First-principles data

DFT (r2SCAN) run on MoP2 in Cmc21, +2% biaxial strain in the (100) plane finished: lowest optical phonon at the zone centre (negative if imaginary) = 206.9 cm⁻¹
hybrid DFT (HSE06) run on Al5InAsSb5 in P3m1, #156, 3 GPa finished: lattice constant a = 4.288 Å, lattice constant c = 20.96 Å, density = 4.645 g/cm³, mean distance to the nearest neighbour = 2.592 Å, shortest distance from Al to its first shell of neighbours = 2.423 Å, longest distance from Al to its first shell of neighbours = 2.629 Å
DFT-PBEsol run on Ni2NbSi3 in P-4m2, #115, in the unit cell of VNi2Si3 finished: lowest optical phonon at the zone centre (negative if imaginary) = 154.6 cm⁻¹
r²SCAN+SOC run on Ti3TaSb2P2 in P3m1, #156 finished: density of states within about 0.2 eV of the Fermi level = 0.392 states/eV per atom
DFT (r2SCAN) run on TiHf2SiO8 in Cmm2, #35 finished: lowest optical phonon at the zone centre (negative if imaginary) = 57.63 cm⁻¹, mean lattice thermal conductivity at 300 K = 4.662 W/(m K), mean lattice thermal conductivity at 300 K with a single isotope of each element = 4.668 W/(m K)
DFT (r2SCAN) run on Au2CaGeSe2Te2 in C2 finished: mean distance to the nearest neighbour = 2.531 Å, mean distance from the Ge site to its 4 nearest neighbours = 2.513 Å
HISS+SOC run on CaCdCu4 in F-43m finished: density of states within about 0.2 eV of the Fermi level = 0.411 states/eV per atom
hybrid DFT (HSE06) run on InAlGaB2N5 in Cm, #8 (remark: doubtful: it includes the strain energy of another functional's geometry) finished: energy of mixing from GaAl2B2N5 and GaIn2B2N5 in the Cm structure = 37.18 meV/atom
DFT (LDA) run on Zn2Si in Fm-3m, #225, biaxially strained by -2% in the (001) plane finished: lowest optical phonon at the zone centre (negative if imaginary) = 130.8 cm⁻¹
hybrid DFT (HSE06) run on In2GaZnAu4Ba2 in C222, #21 finished: lowest optical phonon at the zone centre (negative if imaginary) = 21.73 cm⁻¹
DFT (r2SCAN) run on FeTi4 in I4/m, #87 (remark: without LO-TO splitting) finished: highest zone-center phonon = 283 cm⁻¹
hybrid DFT (HSE06) run on Na2BeGeSe2S2 in C2 finished: computed band gap = 3.47 eV
DFT-PBEsol run on L21 Fe2MnSi, +1.5% strain along [001], no Poisson relaxation finished: magnetic moment = 0.75 μB per atom; vs experimental value: unstrained Fe2MnSi (L2_1, Fm-3m): saturation moment per atom = 0.6 μB (5 K, bulk, prepared at 900 C)
DFT-PBEsol run on Ti6SeO5 in P-62m, #189, biaxially strained by +1% in the (10-10) plane finished: energy relative to the unstrained cell = 2.825 meV/atom, mean in-plane stress, positive in tension = 4.288 GPa
DFT (r2SCAN) run on SbTeO in I4/mmm, #139 finished: formation energy = -0.54 eV per atom
hybrid DFT (HSE06) run on Ta2Mo3 in Fmmm (remark: without LO-TO splitting) finished: highest zone-center phonon = 257 cm⁻¹